Calculations on a Sc<sub>As</sub> center in As<sub>2</sub>Se<sub>3</sub> (arsenic selenide) (#12) (4i lattice site, nearest-neighbour shell of 6 Se atoms, mean separation 2.68 Å) with DD-RSH-CAM (remark: this charge state isn't settled) yield a shortest Sc–Se bond length, q = 0 of 2.65 Å, a Sc dopant offset from the lattice site at q = 0 of 0.13 Å, a shortest Sc–Se bond length, q = -2 of 2.63 Å and a Sc dopant offset from the lattice site at q = -2 of 0.16 Å.